PET-OMat-S (machine-learned potential) gives Al5S6 (space group C2/m) a volume of 17.8 Å³ per atom.